Simulation summary

| Compound | Symmetry | System | Theory | Remark | Result |
|---|---|---|---|---|---|
| TaAg5 intermetallic | #189 | - | BEEF-vdW | - | theoretical bandgap 0.00 eV |
| C14H8Fe2N6O4S4 | P-1 | at 8 GPa | HSE06+D3 | - | largest local spin magnetic moment μ_spin 3.189 μ_B |
| yttrium silicide YSi2 | #63 | - | GGA-PBEsol | - | enthalpy of formation -0.58 eV atom⁻¹ |
| Ba2OTe | #129 | -3% biaxial strain in the (001) plane | rSCAN | - | lowest photon energy hν with α ≥ 10 μm⁻¹ 3.207 eV; 589 nm reflectivity 18.56 %; index of refraction at 589 nm 2.514; 589 nm extinction coefficient 0.008; index of refraction at 193 nm 2.099; 193 nm extinction coefficient 1.668 |
| Ba2LaCoO6 | Fm-3m | - | BEEF-vdW | doubtful: it includes the strain energy of another functional's geometry | enthalpy of formation -2.30 eV atom⁻¹ |
| tungsten telluride W5Te8 | #12 | +0.75% uniaxial strain along [001] | GGA-PBEsol | - | cell volume per atom 23.3 Å³/atom |
| bismuth iridium fluoride BiIrF6 | #148 | - | r²SCAN | - | enthalpy of formation -2.02 eV atom⁻¹ |
| NaClF | #139 | -1.6% biaxial strain in the (110) plane | PET-MAD-S 1.6 (machine-learned potential) | - | cell volume per atom 16.7 Å³/atom |
| HfTi2Zn2Al2 intermetallic | #8 | Cm order with 70% unlike pairs | GGA-PBEsol | - | density of states within about 0.4 eV of the Fermi energy 0.737 states/eV per atom; highest Gamma-point phonon wavenumber of the calculated cell 309.1 cm^-1; energy relative to the ordered Cmmm structure 0.255 meV per atom |
| ordered PuAs0.75P0.25 | #221 | +1% biaxial strain in the (001) plane | HSE | doubtful: the cells may be in different spin or electronic states, so their differences needn't come from the stated change | net magnetization 2.49 μ_B/atom |
| titanium indium nitride Ti2InN | #166 | - | MACE-MPA-0 (machine-learned potential) | - | single-crystal elastic constant C44 55.02 GPa; Poisson's ratio (Hill) 0.274; longitudinal wave velocity of the polycrystalline aggregate 6.088 km/s; vt (polycrystal) 3.396 km/s; Debye temperature (elastic) 460.2 K |
| erbium gallium oxide Er3GaO | #221 | - | HSE | - | net magnetization 1.88 μ_B/atom |